Computed values

formula; space group; method; lowest zone-center optical phonon frequency (negative if imaginary) [cm-1]
monoclinic In3AlGaN2P3; #8; SevenNet-l3i5 (machine-learned potential); 57.28